Computed values

With PBE0, we obtain for a H–Ta defect pair (H(i)–Ta(Hf)) in ordered Hf0.5Zr0.5O2 (Pc) (atomically ordered alloy) (remark: some electrons of Ta_Hf–H_i(-3) may be the host's own) a complex binding energy (positive means attraction) for Ta(Hf)[−2] + H(i)[−1] ⇌ (Ta(Hf)-H(i))[−3] of 0.51 eV. With r2SCAN, we obtain for LaRh(110) surface (Cmcm) (La termination above Rh) a surface formation energy of 1.15 J/m^2.